Computed values

ordered CdS0.8Se0.2 in R3m, rhombohedral; DFT (PBEsol); lowest zone-center optical phonon frequency (negative if imaginary) 26.41 cm^-1
Ba6ZrSe5O3 in Fmm2, orthorhombic; DFT (r2SCAN); lowest zone-center optical phonon frequency (negative if imaginary) -71.64 cm^-1; average electronic part of the relative permittivity 4.696; long-wavelength refractive index n_∞ averaged over polarisation directions 2.167
SiAsS in P-1, triclinic, +2.4% uniaxial deformation along [100], cell otherwise fixed; r2SCAN+D3(BJ); lowest zone-center optical phonon frequency (negative if imaginary) 113.1 cm^-1
V2CuS4 in Imm2; MACE-MPA-0 (machine-learned potential); lowest zone-center optical phonon frequency (negative if imaginary) 67.26 cm^-1
Hf2ZnN in R-3m, rhombohedral, ε_biax = -2.4% in the (0001) plane; hybrid DFT (HSE06); lowest zone-center optical phonon frequency (negative if imaginary) 117.4 cm^-1
Y2ZrP3 in I4/mmm, -0.5% biaxial strain in the (001) plane; DFT (PBEsol); lowest zone-center optical phonon frequency (negative if imaginary) 103.8 cm^-1
Sn2PtS3Se3 in Cm, monoclinic, ε_biax = -1% in the (001) plane; r2SCAN+rVV10; lowest zone-center optical phonon frequency (negative if imaginary) 53.90 cm^-1
Mo3Pt in P2/m, monoclinic; hybrid DFT (HSE06); lowest zone-center optical phonon frequency (negative if imaginary) 69.22 cm^-1
YPd in Cmcm, orthorhombic, +2.4% uniaxial deformation along [010], cell otherwise fixed; hybrid DFT (HSE06); lowest zone-center optical phonon frequency (negative if imaginary) 88.70 cm^-1
RbCdBiI6 in P312, trigonal, under an applied pressure of 3 GPa; DFT (PBEsol); lowest zone-center optical phonon frequency (negative if imaginary) -26.49 cm^-1; average electronic part of the relative permittivity 5.441; long-wavelength refractive index n_∞ averaged over polarisation directions 2.333; Δn (n_e − n_o) -0.118
ordered Ba0.5Sr0.5In2S2Se2 in C222, orthorhombic, under an applied pressure of 4 GPa; DFT (r2SCAN); lowest zone-center optical phonon frequency (negative if imaginary) 37.90 cm^-1
double perovskite Ba2CaWO6 in Fm-3m, cubic; DFT (r2SCAN); lowest zone-center optical phonon frequency (negative if imaginary) -75.96 cm^-1; average electronic part of the relative permittivity 4.174; long-wavelength refractive index n_∞ averaged over polarisation directions 2.043; Δn (n_e − n_o) 0.000
CaCoMnGe2 in I-4m2, +1.5% biaxial strain in the (001) plane, other dimensions held; DFT (r2SCAN); lowest zone-center optical phonon frequency (negative if imaginary) -315.0 cm^-1
TaNbCo3Ni in R3m, rhombohedral; DFT (PBEsol); lowest zone-center optical phonon frequency (negative if imaginary) -78.05 cm^-1
Sc2S3 in R-3, rhombohedral, under an applied pressure of 1 GPa; r2SCAN+D3(BJ); lowest zone-center optical phonon frequency (negative if imaginary) 131.6 cm^-1; average electronic part of the relative permittivity 7.131; long-wavelength refractive index n_∞ averaged over polarisation directions 2.671; Δn (n_e − n_o) -0.119
VHfNbC3 in P-3m1, trigonal; DFT (PBEsol); lowest zone-center optical phonon frequency (negative if imaginary) 87.10 cm^-1
Nb4N3 in R-3m; PET-MAD-S 1.6 (machine-learned potential); lowest zone-center optical phonon frequency (negative if imaginary) 79.66 cm^-1
Ta2Ir in I4/mmm, tetragonal; optPBE-vdW; lowest zone-center optical phonon frequency (negative if imaginary) 105.6 cm^-1
V4PtZn in P4/mmm, tetragonal; BEEF-vdW; lowest zone-center optical phonon frequency (negative if imaginary) 57.30 cm^-1
Rb2SF4Br2 in I4/mmm, tetragonal; vdW-DF3-opt2; lowest zone-center optical phonon frequency (negative if imaginary) -32.54 cm^-1
BiScO3 in R3c; DFT (PBEsol); lowest zone-center optical phonon frequency (negative if imaginary) 78.26 cm^-1; direction-averaged lattice contribution to the thermal conductivity at 300 K 3.727 W/mK; lattice thermal conductivity perpendicular to the c axis at 300 K 3.689 W/mK; κ_l,avg (300 K, no isotope scattering) 3.727 W/mK
Sc6Bi2SbS3 in C2/m, monoclinic, +1.6% uniaxial deformation along [010], cell otherwise fixed; MACE-MPA-0 (machine-learned potential); lowest zone-center optical phonon frequency (negative if imaginary) 64.94 cm^-1
BaFe2C2 in I4/mmm, tetragonal, ε_biax = -1.5% in the (001) plane; MACE-MPA-0 (machine-learned potential); lowest zone-center optical phonon frequency (negative if imaginary) 54.47 cm^-1
GdKO2 in R-3m, rhombohedral; SevenNet-0 (machine-learned potential); lowest zone-center optical phonon frequency (negative if imaginary) -96.54 cm^-1